Calculated properties

Ni_ad on free-standing 1L 2H-WSe2 at ε_biax = −2%; rev-vdW-DF2; ground-state charge for electron chemical potential at midgap 0.00 e
extra Ni atom on the Se side of free-standing Janus monolayer WSSe in the 2H phase; r2SCAN+rVV10; ground-state charge for electron chemical potential at midgap 0.00 e